Simulation summary

MACE-MPA-0 (machine-learned potential) run on Hf4Zr3N7 [R-3m] finished: C44 = 149.4 GPa, Voigt-Reuss-Hill Poisson ratio ν_VRH = 0.291, longitudinal wave speed cL in a polycrystal = 6.347 km s⁻¹, vt (polycrystal) = 3.447 km s⁻¹, elastic-constant Debye temperature TD = 501.3 K
PBE+D3(BJ) run on ordered W₀.₅Mo₀.₅SSe [Pm, monoclinic], (001) biaxial strain, ε = -1.5% finished: unit-cell edge length a = 5.484 Å, lattice parameter b = 3.169 Å, c = 12.67 Å, D_calc = 7.653 g/cm^3, average nearest-neighbor distance = 2.437 Å, min. Mo–1NN distance = 2.386 Å